rhombohedral Pt4P3N5 [R3, no. 146] was studied in r2SCAN, where its E_f equals -0.09 eV atom⁻¹.
Within PBEsol, LiTaRuPb [F-43m] is found to have an E_f of -0.06 eV atom⁻¹.
Within r2SCAN, rhombohedral CdGeBr6 [R-3, no. 148] is found to have an E_f of -0.75 eV atom⁻¹.
Within r2SCAN+SOC, FrBa2F5 [I4/mmm] is found to have an E_f of -3.68 eV atom⁻¹.
Within r2SCAN, triclinic AlPOTe3 [P1, no. 1] is found to have an E_f of -0.65 eV atom⁻¹.
Within RPA@PBEsol, cubic VPt [Pm-3m, no. 221] (remark: doubtful: it includes the strain energy of another functional's geometry) is found to have an E_f of -0.29 eV atom⁻¹.
orthorhombic BeZr [Cmcm, no. 63] was studied in PBEsol, where its E_f equals -0.07 eV atom⁻¹.
Within AM05, orthorhombic InBiS3 [Pnma, no. 62] (remark: doubtful: it includes the strain energy of another functional's geometry) is found to have an E_f of -0.42 eV atom⁻¹.
Within r2SCAN, orthorhombic Pt2AuZn [Pmm2, no. 25] is found to have an E_f of -0.23 eV atom⁻¹.
HgCd3S3Te [R3m] was studied in SevenNet-l3i5 (machine-learned potential), where its E_f equals -0.48 eV atom⁻¹.
Within HSE06, tetragonal B2NP [P-4m2, no. 115] is found to have an E_f of -0.40 eV atom⁻¹.
Within TPSS, ZrNbN2 [P-6] (remark: doubtful: it includes the strain energy of another functional's geometry) is found to have an E_f of -1.32 eV atom⁻¹.
Within r2SCAN+SOC, tetragonal CaMgPd2Zn [I-4m2, no. 119] is found to have an E_f of -0.58 eV atom⁻¹.
rhombohedral Ca2Pt3Sn [R-3m, no. 166] was studied in SevenNet-l3i5 (machine-learned potential), where its E_f equals -0.92 eV atom⁻¹.
C2GeSi7 [Imm2] was studied in PET-OMAD-S (machine-learned potential), where its E_f equals 0.25 eV atom⁻¹.
monoclinic Na2Li2HfO4 [C2/m, no. 12] was studied in r2SCAN+D3(BJ)-ATM (remark: doubtful: it includes the strain energy of another functional's geometry), where its E_f equals -2.57 eV atom⁻¹.
RuNi2Al3 [P4/mmm] was studied in HSE06, where its E_f equals -0.80 eV atom⁻¹.
monoclinic CsKCdO2 [C2/m, no. 12] was studied in r2SCAN+D3(BJ)-ATM (remark: doubtful: it includes the strain energy of another functional's geometry), where its E_f equals -1.25 eV atom⁻¹.
Within PBEsol, orthorhombic RuCuAl2 [Cmme, no. 67] is found to have an E_f of -0.49 eV atom⁻¹.
Within PET-OMAD-S (machine-learned potential), Ga5N2As3 [Imm2] is found to have an E_f of -0.21 eV atom⁻¹.
cubic Ba3PtN [Pm-3m, no. 221] was studied in r2SCAN, where its E_f equals -0.50 eV atom⁻¹.
tetragonal RbAgZnO2 [I4mm, no. 107] was studied in HSE06, where its E_f equals -0.71 eV atom⁻¹.
tetragonal MgMnCo2 [P4/mmm, no. 123] was studied in HSE06 (remark: doubtful: it relaxed to a cell whose proportions differ from the given one's by over 8%), where its E_f equals -0.01 eV atom⁻¹.
Within BEEF-vdW, rhombohedral TaZrC2 [R3m, no. 160] (remark: doubtful: it includes the strain energy of another functional's geometry) is found to have an E_f of -0.55 eV atom⁻¹.
Sc2C [Fd-3m] was studied in optB88-vdW (remark: doubtful: it includes the strain energy of another functional's geometry), where its E_f equals -0.61 eV atom⁻¹.
tetragonal CoCuAl [P4/nmm, no. 129] was studied in SevenNet-0 (machine-learned potential), where its E_f equals -0.28 eV atom⁻¹.
Within HSE06, tetragonal SnCd4Se5 [I-4, no. 82] is found to have an E_f of -0.62 eV atom⁻¹.
Within r2SCAN, monoclinic ZrW2S5Se [Cm, no. 8] (remark: doubtful: it includes the strain energy of another functional's geometry) is found to have an E_f of -0.99 eV atom⁻¹.
Within PET-OMat-S (machine-learned potential), Ga7NSb6 [R3m] is found to have an E_f of 0.02 eV atom⁻¹.
Within LDA, rhombohedral LaCuPdIn [R3m, no. 160] (remark: doubtful: it includes the strain energy of another functional's geometry) is found to have an E_f of -0.48 eV atom⁻¹.
Within HSE06, cubic CsKHgTe [F-43m, no. 216] is found to have an E_f of -0.82 eV atom⁻¹.
BeCdSeTe [I212121] was studied in LDA, where its E_f equals -0.47 eV atom⁻¹.